Computed values

r2SCAN+rVV10 predicts that the ligand transfer F* + HfCl4 → Cl* + HfFCl3, which hands Cl to a top Si atom (originally bonded to 3 O and 1 F) on α-cristobalite SiO2(101) with 4.9 F per nm² (1.63 nm² cell) has a length of the Cl–Si bond formed in the reaction, in the product geometry of 2.01 angstrom.